Simulation summary

| Compound | Symmetry | Case | Method | Calculated band gap [eV] |
|---|---|---|---|---|
| WSSe | - | sheet, +1.5% uniaxial strain along a shortest lattice vector | HSE06 hybrid DFT | 2.24 |
| α-CsPbI3 | Pm-3m | at 2 GPa | GW (G0W0@PBE) | 1.47 |
| Pb3ZrTi2O9 | Pmm2 | +1.5% uniaxial strain along [100] | HSE03 | 3.11 |
| Hf3Pd | P6_3/mmc | at 5 GPa | optB88-vdW | 0.00 |